Simulation summary

Within r²SCAN+rVV10, trigonal MoGe<sub>3</sub>S<sub>4</sub>Se<sub>4</sub> (P3m1) is found to have a formation energy per atom of -0.3 eV/atom.

Within DFT-PBEsol, monoclinic NaTiSe<sub>4</sub> (P2<sub>1</sub>/c) (+2% biaxial strain in the (010) plane) is found to have a strain energy per atom of 3.192 meV/atom and a mean in-plane stress σ<sub>∥</sub> (positive = tensile) of 1.066 GPa.

Within DFT-PBEsol, tetragonal PtAgRu<sub>6</sub> (P4/mmm) (on the lattice of PtAgCu6) is found to have a mean density of states in a window of roughly ±0.2 eV centred on E<sub>F</sub> of 1.058 states/eV per atom.

trigonal TaWN<sub>2</sub> (P-3m1) was studied in DFT-PBEsol, where its volume per atom equals 10 Å³/atom.

orthorhombic TaMnIrNi (Pmmm) was studied in WC (remark: doubtful), where its magnetocrystalline anisotropy energy (positive for an easy axis) equals -0.235 meV/atom and its uniaxial magnetocrystalline anisotropy constant K<sub>u</sub> (positive for easy axis) equals -2.839 MJ/m³.

orthorhombic ScHSSe (Cmc2<sub>1</sub>) was studied in HSEsol (remark: doubtful: the result may have an error that comes from the set-up or the analysis), where its median ħω of optical transitions equals 5.942 eV.

trigonal La<sub>2</sub>Au<sub>6</sub>Al (P-3m1) was studied in MACE-MPA-0 (machine-learned potential) (remark: without LO-TO splitting), where its top zone-centre optical mode equals 241 cm-1.

Within DFT-r2SCAN, tetragonal Li<sub>3</sub>UO<sub>4</sub> (I4/mmm) is found to have a net magnetic moment μ of 0.1 μ_B/atom.

Within r²SCAN+D3(BJ), orthorhombic Cl (Cmce) (remark: doubtful) is found to have an orientationally averaged effective hole mass (harmonic average) of 3.915 m_e.

When unstrained CrSi (P213) is measured, the band gap is 0 eV (metallic, no gap). FeSi-type CrSi (-1.5% biaxial strain in the (111) plane) was studied in DFT-r2SCAN, where its theoretical band gap equals 0.0 eV.

Within PET-OMAD-S (machine-learned potential), tetragonal Ta<sub>6</sub>HgAu (P4/mmm) is found to have a volume per atom of 18 Å³/atom.

rhombohedral Sc<sub>2</sub>FeVO<sub>6</sub> (R3) was studied in DFT-PBEsol (remark: doubtful), where its net magnetic moment μ equals 0.3 μ_B/atom.

Within AM05, trigonal Sr<sub>3</sub>Al<sub>3</sub>Si<sub>2</sub>SbO<sub>14</sub> (P321) (+1.5% biaxial strain in the (0001) plane, other dimensions held) is found to have a theoretical band gap of 4.0 eV.

Within DFT-r2SCAN, monoclinic PtPd<sub>2</sub>Zn<sub>6</sub> (C2/m) (-2.25% biaxial strain in the (001) plane) is found to have a volume per atom of 14 Å³/atom.

cubic Co<sub>5</sub>O<sub>8</sub> (F-43m) was studied in MVS, where its net magnetic moment μ equals 0.4 μ_B/atom.

Within HSE12s, tetragonal Co<sub>8</sub>Pt (I4/mmm) (on the lattice of Co8Ni) (remark: doubtful: it relaxed to a cell whose proportions differ from the given one's by over 8%) is found to have a net magnetic moment μ of 1.9 μ_B/atom.